| compound | space group | theory | spectral extent of optical hyperbolicity [eV] | mean ε2 over 800–2500 nm (interband only, no Drude term) |
|---|---|---|---|---|
| NbVW | P4/nmm, tetragonal | r²SCAN | 0.00 | 49 |
| Zr₆NbRh₂ | C2/m, monoclinic | r²SCAN | 0.00 | 56 |
| Sc₃Pt₂CuIn₃ | P-62m, hexagonal | r²SCAN | 0.12 | 26 |
| Ca2YPt3 | Cmmm | r²SCAN | 0.00 | 23 |